Computed values

crystal & case & theory & remark & standard free energy change ΔG° at 25 °C [kJ mol⁻¹] \\
\hline
the aqueous conversion of [Mg(HO2)(H2O)5]⁺ (octahedral, singlet, ligand bound by 1 O, protonated at O) to [Mg(HO2)(H2O)4]⁺ (octahedral, singlet, ligand bound by 1 O and 1 OH, protonated at coordinated O) & balanced by liquid water; ligand, in any protonation state: peroxide & LC-ωPBE-D3(BJ)/SMD//B3LYP-D4 with no outer waters & not checked against measurements & 0.6 \\